DFT results

- O-deficient, Al-doped monoclinic ZrO₂ (P21/c), 12.5% of cation sites holding Al and 3.12% of O sites empty for charge neutrality, ε_xx = ε_yy = +2% referred to the polar phase's (001) plane, this phase's own lowest-energy orientation, one SQS realization, Zr₂₈Al₄O₆₂: r2SCAN+rVV10 mean Born effective charge on Al atoms 3.43 e, mean Born effective charge on Zr atoms 5.18 e, mean Born effective charge on O atoms -2.56 e